Calculated properties

Q: What does r2SCAN on HSE06 geometries give for Pt_{Ge} in germanium (at the measured lattice, charge -1, spin 1/2, about Cs symmetry, nucleus: Ge with 4 Ge at 2.45 Å, 6.26 Å from the atom with the most spin, mean of 2 alike) (remark: sensitive to the k-mesh; rough, as it's sensitive to the k-mesh; the isotropic part lacks core polarization)?
A: The a_iso(⁷³Ge) is -6.86 MHz and the b(⁷³Ge) (hyperfine tensor with A∥ = a + 2b) is -0.70 MHz.